Simulation summary

* CrB-type ScSi [Cmcm], Au substituting for Sc, 1 in 14: DFT-r2SCAN lattice parameter a 3.990 Å, unit-cell parameter b 9.901 Å, c-axis length 3.648 Å, mean distance between the dopant and its 7 nearest neighbours 2.893 Å, ΔV/V (per-atom volumes) -0.382 %
* monoclinic AuBaCaClO2 [P2/m]: r²SCAN+D3(BJ) one-third of the trace of the high-frequency dielectric tensor 3.682, static refractive index n(0) averaged over directions 1.919